Computed values

Calculations on the gas-phase dissociative electron attachment e⁻ + Si(nPr)(OMe)3 → Si(OMe)3 + nPr⁻ with CCSD(T)//ωB97X-D3(BJ) (remark: not checked against measurements) yield a 0 K thermochemical threshold energy of 4.06 eV. With HSE06, we obtain for a substitutional Cl impurity at the O site paired with a substitutional Nb impurity at the Zr site in monoclinic zirconium dioxide (P2_1/c) (charge 0, spin 1, on the O site with 3 Zr at a mean 2.09 Å, about C1 symmetry, nucleus: Nb with 6 O at 2.11 to 2.24 Å and 1 Cl at 2.36 Å, part of the defect and with the most spin) (remark: not checked against measurements) a CQ(⁹³Nb) of 44.4 MHz and an EFG asymmetry (Vxx − Vyy)/Vzz of 0.49.